Calculated properties

compound  case  functional  remark  work function shift relative to the uncoated surface [eV]
pristine (111) facet of Pt  ordered monolayer of the carboxylic acid C12H22O2 (R-COOH → RCOO* + ½ H2, R = undec-10-enyl), 4.28 × 10¹⁴ molecules/cm², 2 per cell  optB88-vdW on rev-vdW-DF2 geometries  this kind of calculation missed its lab check; such changes were mostly too negative; noisy by about 0.05 eV  -1.65